Calculated properties

chalcopyrite copper gallium telluride, ε_[100] = +3%, uniaxial
functional: PET-OMat-S (machine-learned potential)
remark: without LO-TO splitting
highest phonon wavenumber at q = 0 (without LO–TO splitting): 193 cm-1

copper(I) nitrate (CuNO₃) in R3̄c, no. 167
functional: vdW-DF2
conduction-band effective mass: 1.52 m0